pair of bare Cu(111) and, as its reference, amorphous SiO2 with 4.1 OH/nm², initial uptake of HfCl4 after the inhibitor acetylacetone (enol) (100 Pa; a full layer wherever it stays), precursor partial pressure 10 Pa
functional: transition-state theory on rev-vdW-DF2//r2SCAN+rVV10 (no better than guessing on published processes)
remark: this method missed its lab check on sticking probabilities; first steps on ideal surfaces, not a film's selectivity; one patch of a glass that a learned potential made; the limits are for a further step that takes 1 s or no time; the slab has a lower form; this approach missed its lab check on selectivity; uptake on Cu(111) may be too high
lower bound on the orders of magnitude by which uptake is faster on Cu(111) than on SiO2 at 150 °C: -8.7
lower bound on the orders of magnitude by which uptake is faster on Cu(111) than on SiO2 at 250 °C: -9.8
lower bound on the orders of magnitude by which uptake is faster on Cu(111) than on SiO2 at 350 °C: -10.1
upper bound of log_10(r_Cu(111)/r_SiO2), r = uptake rate, at 150 °C: 0.1
upper bound of log_10(r_Cu(111)/r_SiO2), r = uptake rate, at 250 °C: 0.4
upper bound of log_10(r_Cu(111)/r_SiO2), r = uptake rate, at 350 °C: 0.9